Computed values

A15 V3Ge in Pm-3n, No. 223 by DFT-r2SCAN (remark: the magnetic order is undecided) => maximum atomic magnetic moment μ_max 0.12 μB, μ_0M_s 0.11 T, absolute value of the spin polarization at EF 33 %, lowest energy among non-FM spin configurations, referenced to FM 1 meV per magnetic atom
Sn4Co3 in C2/m, No. 12 by DFT-r2SCAN => maximum atomic magnetic moment μ_max 1.56 μB, μ_0M_s 0.00 T, absolute value of the spin polarization at EF 0.00 %, lowest energy among non-FM spin configurations, referenced to FM -16 meV per magnetic atom
FeCo6 in R-3m by DFT-r2SCAN => maximum atomic magnetic moment μ_max 2.96 μB, μ_0M_s 2.16 T, absolute value of the spin polarization at EF 73 %, lowest energy among non-FM spin configurations, referenced to FM 126 meV per magnetic atom
Ba4As2I in R-3m, No. 166 by r2SCAN+rVV10 (remark: the magnetic order is undecided) => maximum atomic magnetic moment μ_max 0.02 μB, μ_0M_s 0.02 T, absolute value of the spin polarization at EF 1 %
VTi16Fe12Ca3O48 in R3, No. 146 by r2SCAN+U (remark: the magnetic order is undecided) => maximum atomic magnetic moment μ_max 3.43 μB, μ_0M_s 0.38 T, lowest energy among non-FM spin configurations, referenced to FM -2 meV per magnetic atom
Be8NiGe3Si4P16 in I-4, No. 82 by DFT-r2SCAN (remark: the magnetic order is undecided) => maximum atomic magnetic moment μ_max 0.61 μB, μ_0M_s 0.00 T
IrBa2O6 in Fm-3m, No. 225 by DFT-r2SCAN => maximum atomic magnetic moment μ_max 0.30 μB, μ_0M_s 0.07 T, absolute value of the spin polarization at EF 62 %, lowest energy among non-FM spin configurations, referenced to FM 7 meV per magnetic atom
FeIr8 in I4/mmm by DFT-r2SCAN => maximum atomic magnetic moment μ_max 3.07 μB, μ_0M_s 0.17 T, absolute value of the spin polarization at EF 17 %, lowest energy among non-FM spin configurations, referenced to FM 103 meV per magnetic atom